yttrium rhodium boride YRh<sub>4</sub>B [P6/mmm]
functional: r2SCAN
electrons per atom (filled shells, Y 4d): 1.8
band centre from the Fermi level (filled shells, Y 4d): -2.62 eV
electrons per atom (filled shells, Rh 4d): 8.2
band centre from the Fermi level (filled shells, Rh 4d): -2.73 eV
electrons per atom (filled shells, B 2p): 2.3
band centre from the Fermi level (filled shells, B 2p): -4.61 eV

Sc4MnPt5 [P4/mmm]
functional: r2SCAN
log moment slope with log volume: 0.16
hydrostatic bulk modulus: 154 GPa

CsKMgH4 [Cmcm]
functional: r2SCAN
quadrupole coupling size (K): 1.21 MHz
highest NQR line (K): 0.612 MHz
field gradient Vzz (Mg): -1.57 ×10²¹ V/m²
field gradient's asymmetry (Mg): 0.00
quadrupole coupling size (Mg): 7.56 MHz
highest NQR line (Mg): 2.27 MHz

SiTeS [P2<sub>1</sub>/c]
functional: r2SCAN+rVV10
elastic constant (C11): 17.5 GPa
elastic constant (C12): 8.7 GPa
elastic constant (C13): 10.5 GPa
elastic constant (C22): 32.8 GPa
elastic constant (C23): 2.4 GPa
elastic constant (C33): 41.8 GPa

CsK2B4PO10 [P-1]
functional: HSE06
calculated band gap: 6.68 eV

Mn(NH3)2I2 [C2/m]
functional: HSE06
calculated least direct gap: 4.33 eV
calculated band gap with spin-orbit coupling: 4.25 eV

Sc2Ni2Cu [Immm]
functional: r2SCAN
nearest neighbours (Ni–Ni): 2.34 Å
nearest neighbours (Ni–Cu): 2.43 Å
nearest neighbours (Sc–Ni): 2.60 Å

barium indium titanium sulfide Ba<sub>2</sub>InTiS<sub>5</sub> [Cmc2<sub>1</sub>]
functional: r2SCAN+rVV10
mean Bader charge (Ba): 1.48 e
mean Bader charge (In): 1.31 e
mean Bader charge (Ti): 1.69 e
mean Bader charge (S): -1.19 e

TaFe5Pt6 [Cmmm]
functional: r2SCAN
elastic constant (C11): 302 GPa
elastic constant (C12): 200 GPa
elastic constant (C13): 164 GPa
elastic constant (C22): 302 GPa
elastic constant (C23): 166 GPa
elastic constant (C33): 347 GPa

ZrCo<sub>4</sub>Cu intermetallic [F-43m]
functional: r2SCAN
site moments (Zr): -0.41 μB
site moments (Co): 1.72 μB
site moments (Cu): -0.05 μB

Sc<sub>3</sub>Ru<sub>3</sub>GeP<sub>2</sub> [P-62m]
functional: r2SCAN
electrons per atom (filled shells, Ge 4p): 2.8
band centre from the Fermi level (filled shells, Ge 4p): -4.12 eV
electrons per atom (filled shells, P 3p): 3.9
band centre from the Fermi level (filled shells, P 3p): -4.15 eV

mercury cadmium fluoride HgCd<sub>3</sub>F<sub>8</sub> [Pm-3m]
functional: r2SCAN
energy above hull: 2 meV/atom
cohesive energy: 3.16 eV/atom
density: 7.16 g/cm³
formation energy with spin-orbit coupling: -2.264 eV/atom

K<sub>6</sub>InBi<sub>3</sub> intermetallic [P-1]
functional: r2SCAN+rVV10
calculated least direct gap: 0.64 eV
calculated band gap with spin-orbit coupling: 0.25 eV

Pd7O8 [Pm-3]
functional: r2SCAN
permittivity at 633 nm (ε1): 8.5
permittivity at 633 nm (ε2): 17

Sc<sub>6</sub>As<sub>2</sub>TeSe<sub>3</sub> [C2/m]
functional: r2SCAN
interband ε2 (3 eV): 6.4
interband ε2 (5 eV): 9.0

hafnium titanium palladium arsenide HfTi<sub>2</sub>Pd<sub>4</sub>As<sub>4</sub> [Pm]
functional: r2SCAN
resistivity times mean free path along worst axis: 167 ×10⁻¹⁶ Ω m²